{"formula": "LaPd4Sn2", "sg": "P42/mnm", "case": "(001) surface plane, slab thickness = 6.3 Å", "xc": "r2SCAN", "surface energy per unit area [J/m^2]": 1.26}
{"formula": "Mg2TaN3", "sg": "C2/m", "case": "(010) surface plane, slab thickness = 9.2 Å", "xc": "HISS+SOC", "remark": "doubtful: it includes the strain energy of another functional's geometry", "surface energy per unit area [J/m^2]": 3.48}
{"formula": "UB2C", "sg": "Pmma", "case": "(001) surface plane, slab thickness = 4.1 Å", "xc": "r2SCAN+D4", "surface energy per unit area [J/m^2]": 3.34}
{"formula": "CdZn4Te5", "sg": "Cm", "case": "(010) surface, 4.3 Å film", "xc": "HSE06", "surface energy per unit area [J/m^2]": 0.20}
{"formula": "TiNbNi2Zn2", "sg": "P-3m1", "case": "(10-10) surface plane, slab thickness = 14.7 Å", "xc": "PBEsol", "surface energy per unit area [J/m^2]": 2.58}
{"formula": "TiRh2", "sg": "Pnma", "case": "(010) surface, 8.2 Å film", "xc": "LDA", "remark": "doubtful: it includes the strain energy of another functional's geometry", "surface energy per unit area [J/m^2]": 2.75}
{"formula": "Ca4PbTe5", "sg": "I4/mmm", "case": "(001) surface, 15.8 Å film", "xc": "r2SCAN+rVV10", "surface energy per unit area [J/m^2]": 0.47}
{"formula": "MgScNi", "sg": "P-62m", "case": "(10-10) surface plane, slab thickness = 6.1 Å", "xc": "optPBE-vdW", "surface energy per unit area [J/m^2]": 1.30}
{"formula": "Ru2RhCo3", "sg": "P3m1", "case": "(11-20) surface plane, slab thickness = 3.9 Å", "xc": "PBEsol", "surface energy per unit area [J/m^2]": 3.04}
{"formula": "BaBi2O6", "sg": "P-31m", "case": "(10-11) surface plane, slab thickness = 3.7 Å", "xc": "r2SCAN+rVV10", "surface energy per unit area [J/m^2]": 0.82}
{"formula": "Nb5Ni", "sg": "Cmmm", "case": "(010) surface, 13.2 Å film", "xc": "r2SCAN+rVV10", "surface energy per unit area [J/m^2]": 2.76}
{"formula": "Sr2Au3Ag", "sg": "Cm", "case": "(010) surface, 7.1 Å film", "xc": "r2SCAN", "surface energy per unit area [J/m^2]": 0.83}
{"formula": "Ag5Se2S", "sg": "Imm2", "case": "(100) surface plane, slab thickness = 6.6 Å", "xc": "PET-OMAD-S (machine-learned potential)", "remark": "doubtful: the cells may differ in a second way, such as a distortion that only some of them made, so their differences needn't come from the stated change", "surface energy per unit area [J/m^2]": 0.26}
{"formula": "RbHgSbSe3", "sg": "P21/c", "case": "(001) surface plane, slab thickness = 8.4 Å", "xc": "r2SCAN", "surface energy per unit area [J/m^2]": 0.18}
{"formula": "Hf5Co4Zn", "sg": "P4/mmm", "case": "(110) surface plane, slab thickness = 4.4 Å", "xc": "PBEsol", "surface energy per unit area [J/m^2]": 1.78}
{"formula": "Mg2Sc2Ir4B", "sg": "I4/mmm", "case": "(101) surface plane, slab thickness = 4.7 Å", "xc": "SevenNet-0 (machine-learned potential)", "surface energy per unit area [J/m^2]": 1.38}
{"formula": "Au3Cu2In", "sg": "Cmmm", "case": "(010) surface plane, slab thickness = 12.9 Å", "xc": "r2SCAN+SOC", "remark": "doubtful: it includes the strain energy of another functional's geometry", "surface energy per unit area [J/m^2]": 0.85}
{"formula": "VSn2", "sg": "I4/mcm", "case": "(101) surface, 10.3 Å film", "xc": "HSE06", "remark": "doubtful: it includes the strain energy of another functional's geometry", "surface energy per unit area [J/m^2]": 0.98}
{"formula": "Zn5S2SeTe2", "sg": "Cm", "case": "(010) surface, 8.1 Å film", "xc": "PBEsol", "surface energy per unit area [J/m^2]": 0.35}
{"formula": "cubic ZrPt3", "case": "(111) surface plane, slab thickness = 4.6 Å", "xc": "vdW-DF-cx", "remark": "doubtful: it includes the strain energy of another functional's geometry", "surface energy per unit area [J/m^2]": 2.32}
{"formula": "MoAl", "sg": "Fd-3m", "case": "(110) surface plane, slab thickness = 6.5 Å", "xc": "LDA", "remark": "doubtful: it includes the strain energy of another functional's geometry", "surface energy per unit area [J/m^2]": 2.49}
{"formula": "ZrTiAg", "sg": "I4mm", "case": "(100) surface plane, slab thickness = 9.3 Å", "xc": "LDA", "remark": "doubtful: it includes the strain energy of another functional's geometry", "surface energy per unit area [J/m^2]": 2.05}
{"formula": "YZn2Ga2", "sg": "I4/mmm", "case": "(100) surface plane, slab thickness = 8.1 Å", "xc": "PBEsol", "remark": "doubtful: the cells may differ in a second way, such as a distortion that only some of them made, so their differences needn't come from the stated change", "surface energy per unit area [J/m^2]": 1.16}
{"formula": "TaCu2", "sg": "P6/mmm", "case": "(11-20) surface plane, slab thickness = 10.5 Å", "xc": "PBEsol", "surface energy per unit area [J/m^2]": 2.53}